DFT results

Within HSE06 + SOC, p-type conduction in BaSr3Ti4O12 (I4mm) is found to have a Seebeck coefficient at 600 K (doping 1e+18 per cm³) of 750 μV/K, a Seebeck coefficient at 600 K (doping 1e+19 per cm³) of 552 μV/K, a Seebeck coefficient at 600 K (doping 1e+20 per cm³) of 357 μV/K and a Seebeck coefficient at 600 K (doping 1e+21 per cm³) of 183 μV/K.
Within r²SCAN + SOC, holes in Cu2SiSe3 (Cmc21) (remark: The undoped crystal's own electrons and holes change the coefficient by 10 μV/K or more up to 10¹⁸ per cm³ at 900 K, and the second set's often at heavier doping and lower temperature too. Those values hang on the gap, and on giving electrons and holes the same relaxation time. r2SCAN usually makes a gap too narrow. HSE06 gives these bands a gap of 1.68 eV) is found to have a highest power factor over relaxation time (300 K) of 11 ×10¹⁰ W/(m K² s), a highest power factor over relaxation time (600 K) of 31 ×10¹⁰ W/(m K² s) and a highest power factor over relaxation time (900 K) of 48 ×10¹⁰ W/(m K² s).